Simulation summary

* c-boron nitride, O interstitial (O$_{\mathrm{i}}$), +1 charge state with 1 unpaired e⁻: PBEsol (remark: from a small supercell, whose images affect the defect strongly) minimum oxygen–nitrogen separation r$_{min}$ 1.29 Å, radial force constant of the shortest O–N pair 51.6 eV/Å², distance between O and its 2 nearest B neighbours 1.48 Å, force constant k of the O–B stretch (2 nearest B atoms) 11.0 eV/Å²